Simulation summary

At the GGA-PBEsol level, In2GaAlSb2As2 (Cm) shows a ρ of 5.258 g cm⁻³, a mean distance to the closest neighbouring atom of 2.567 Å, a lattice constant a of 14.30 Å, a b-axis length of 4.319 Å, a cell length c of 7.473 Å and a lattice angle β of the conventional cell of 100.0 deg.